First-principles data

Compound & Symmetry & Case & Theory & Result \\
\hline
AgIn & R-3m & (0001) plane strained biaxially by +3% & GGA-PBEsol & density of states within about 0.2 eV of the Fermi level 0.381 states/eV per atom; mean in-plane stress, positive in tension 2.529 GPa \\
Co2Ni & Cm & - & vdW-DF-cx & density of states within about 0.2 eV of the Fermi level 0.961 states/eV per atom; spin polarisation near the Fermi level -68.19 %; largest spin moment on one atom 1.615 μB \\